Calculations on a Cl atom (in Cl3H2NTa; bonded to Ta; accepting an H bond from O; one of 3 alike) of the adsorbed product of the step O-TaCl4* + NH3 → O-TaCl3(NH2)* + HCl (earlier: TaCl5 binds at O-H and loses Cl as HCl) on α-cristobalite SiO2(101) with 4.9 single silanols per nm² (coverage 0.61 per nm²) with r²SCAN+rVV10 (remark: the product may have lower forms) yield an internuclear distance of the chlorine-tantalum bond of 2.40 Å, an accepted H-bond length (H···acceptor, O donor) of 2.14 Å and a perpendicular height above the outermost heavy atom of the adsorbate-free substrate of 1.2 Å.